DFT results

Calculations on a Nb atom occupying an Al lattice site (NbAl) in ordered Ga0.875Al0.125As in F-43m (an ordered alloy) with DFT (r2SCAN) yield a net atomic charge of Nb from Bader analysis, defect charge state +2 of 1.45 e, a net atomic charge of Nb from Bader analysis, defect charge state +1 of 1.36 e and a net atomic charge of Nb from Bader analysis, defect charge state 0 of 1.23 e.